Computed values

## Si(100)-2×1 saturated with one NH2 and one H per dimer (NH2 groups aligned on one side of the row), band of the symmetric N-H stretch of NH2 bonded to Si (4 modes per cell), A_cell = 1.2 nm²
GGA-PBEsol results
harmonic wavenumber (intensity-weighted mean): 3390 cm-1

## α-cristobalite SiO2(101) slab bearing 4.9 NH2 per square nanometer of surface, band of the scissor of NH2 bonded to Si (4 modes per cell) at the reacting site after the step N-H* + HfCl4 → N-HfCl3* + HCl, A_cell = 1.6 nm²
GGA-PBEsol results
remark: such values missed their lab check in r2SCAN+rVV10; one of several forms of this termination; the product may have lower forms
harmonic wavenumber (intensity-weighted mean): 1519 cm-1